First-principles data

| compound | space group | system | theory | calculated band gap [eV] |
|---|---|---|---|---|
| Ti2Cu3 | No. 139 | +1.5% [001]/[100] shear strain | HISS | 0.00 |